We ran DFT (r2SCAN) on interstitial Ru in amorphous CaMgSi2O6 (charge state +4, averaged over the lowest-energy site in each cell) (remark: a learned potential made the glass) and found that its Bader charge of Ru is 1.85 e and its net spin moment is 2 μB.